{"formula": "CoPt2IrTe6", "sg": "R3m", "xc": "PBEsol", "magnetic moment [μB/atom]": 0.00}
{"formula": "Cu2MnTiO6", "sg": "P1", "xc": "r2SCAN+U", "calculated least direct gap [eV]": 1.19}
{"formula": "MgCoPdO3", "sg": "C2/c", "xc": "r2SCAN+U", "formation energy [eV/atom]": -1.63}
{"formula": "Fe6Ga2B", "sg": "Pnnm", "xc": "revTPSS", "magnetic moment [μB/atom]": 1.31}
{"formula": "MnRuSb2", "sg": "P-3m1", "xc": "r2SCAN+rVV10", "formation energy [eV/atom]": -0.23}
{"formula": "LaCo2AlO5", "sg": "P1", "xc": "r2SCAN+U", "largest atomic moment [μB]": 2.59, "magnetisation [T]": 0.00, "lead of parallel spins over the best other order [meV per magnetic atom]": -38}
{"formula": "LaSc2NbS6", "sg": "P2_1/c", "xc": "r2SCAN+rVV10", "calculated least direct gap [eV]": 0.57}
{"formula": "Ga2TiO4Se", "sg": "C2/m", "xc": "r2SCAN+U+rVV10", "density [g/cm³]": 4.40, "energy above competing phases [meV/atom]": 118}
{"formula": "TlSn2Sb(001) slab", "sg": "Pmmn", "xc": "r2SCAN+rVV10", "surface energy [J/m2]": 0.51}
{"formula": "MgCoAlGeO6", "sg": "R-3", "xc": "r2SCAN", "magnetic moment [μB/atom]": 0.00}
{"formula": "W4Sb2Se11", "sg": "P312", "xc": "optB86b-vdW", "magnetic moment [μB/atom]": 0.00}
{"formula": "NaBO2", "sg": "I-42d", "xc": "HSE06", "calculated least direct gap [eV]": 8.43}
{"formula": "Sn2RuSe6", "sg": "Pm", "xc": "r2SCAN+rVV10", "volume [Å³/atom]": 23.3}
{"formula": "LiV3O8", "sg": "P2_1/m", "xc": "r2SCAN+rVV10", "shear modulus [GPa]": 45, "Young's modulus [GPa]": 112}
{"formula": "full-Heusler ScCo2Ga", "case": "spin polarisation off", "xc": "r2SCAN", "density [g/cm³]": 7.50, "states at Fermi level [per eV per atom]": 0.142}
{"formula": "FeCoPd2As2", "sg": "P-4m2", "xc": "r2SCAN", "density [g/cm³]": 9.28, "energy above competing phases [meV/atom]": 110, "cohesive energy [eV/atom]": 4.09, "states at Fermi level [per eV per atom]": 0.35}